Simulation summary

With r²SCAN, we obtain for the (10-10) surface of MgPtSn (space group P-62m) (4.3 Å film) (remark: doubtful) an average DOS within approximately ±0.2 eV of the Fermi level of 0.340 states/eV per atom.
With r²SCAN, we obtain for a neutral vacant Pd site (Va_{Pd}) in Pd2LaMg (space group R-3m, #166) (periodic cell with 64 atoms) an average DOS within approximately ±0.4 eV of the Fermi level of 0.445 states/eV per atom.
Calculations on a (010)-oriented NbCrCa2O6 surface (space group P21/c, #14) (slab thickness = 11.0 Å) with HSE (remark: not the ground state) yield a net magnetic moment μ of 0.30 Bohr magnetons per atom.
With GGA-PBEsol, we obtain for a neutral Mg-on-Ni antisite in MgNiF5 (space group C2/c) (28-atom cell) (remark: not the ground state) an average DOS within approximately ±0.4 eV of the Fermi level of 0.188 states/eV per atom, a near-E_F spin polarization of 52.83 %, a net spin magnetisation per cell of 2 μB and a maximum site-projected spin moment of 0.558 μB.
Calculations on a (001)-oriented Ir4Mn surface (space group I4/m, #87) (slab thickness = 7.6 Å) with rev-vdW-DF2 (remark: not the ground state; doubtful: it includes the strain energy of another functional's geometry) yield a surface energy of 3.18 J/m².
Calculations on a Cl substitutional on Se (Cl_{Se}) in AgLaSrSeTe2 (space group Cmcm, #63) (1 out of 6) with HSE yield a calculated largest energy gap near the Fermi level of 1.535 eV and a calculated E_LUMO − E_HOMO of 0.000 eV.
With LDA, we obtain for a neutral vacant Sc site (Va_{Sc}) (site 3 of 3) in Sc5SbTe5 (space group P-1, #2) (periodic cell with 33 atoms) an average DOS within approximately ±0.4 eV of the Fermi level of 0.336 states/eV per atom.
With GGA-PBEsol, we obtain for a Ga substitutional on Zn (Ga_{Zn}) in ZnBeS2 (space group I-42d, #122) (1 out of 8) a substitution energy E_sub of 1.68 eV.
With BLYP, we obtain for a (100)-oriented RhIrBaP2 surface (space group I-4m2, #119) (slab thickness = 7.8 Å) (remark: doubtful: it includes the strain energy of another functional's geometry) a surface energy of 0.43 J/m².
Calculations on a (100)-oriented ZnBe3O4 surface (space group I-42m, #121) (slab thickness = 6.0 Å) with HSE yield a mean distance to the closest neighbouring atom of 1.585 Å, a geometric slab thickness excluding atomic radii of 5.682 Å and a minimum interatomic distance of 1.463 Å.
Calculations on the (110) surface of TaCoNiAl (space group F-43m) (8.3 Å film) with SOGGA yield an average DOS within approximately ±0.2 eV of the Fermi level of 0.826 states/eV per atom.
With GGA-PBEsol, we obtain for a (110)-oriented sphalerite-type cadmium(II) selenide surface (slab thickness = 8.6 Å) an E_vac − E_VBM of 5.70 eV. In experiments on CdSe (phase not stated), the ionisation energy is 6.62 eV (single crystal, (110) face, 1x1 surface).
Calculations on an In substitutional on Sn (In_{Sn}) in Sn2Zn2AsSb3 (space group C2, #5) (1 out of 8) with r²SCAN yield a unit cell dimension a of 13.90 Å, a unit-cell parameter b of 6.185 Å, a lattice parameter c of 6.181 Å, a ⟨d_NN⟩ (dopant site, 4-fold coordination) of 2.775 Å and a per-atom volume change ΔV/V_0 of -0.319 %.
Calculations on Al4NiLa2Ge2 (space group I4/mmm, #139) with LDA (remark: doubtful: it includes the strain energy of another functional's geometry) yield a ΔE_f of -0.63 eV per atom.
With HSE, we obtain for ordered LaIn0.5Ga0.5 (space group P4/mmm, #123) a calculated energy gap of 0.00 eV.
With r²SCAN, we obtain for CrVTa4C4 (space group R-3m, #166) a unit cell dimension a of 3.101 Å and a lattice parameter c of 43.01 Å.